Calculations on an O vacancy with added F near the interface of SiO2 on Si0.75Ge0.25(001) strained to Si (5.6 Å into the amorphous SiO2 from interface 1) with HSE06 hybrid DFT (remark: one site in one model; this method missed its lab check) yield a defect transition level (+1/0) above E$_V$ of Si$_{0.75}$Ge$_{0.25}$ of 0.78 eV and a defect transition level (0/-1) above E$_V$ of Si$_{0.75}$Ge$_{0.25}$ of 0.90 eV.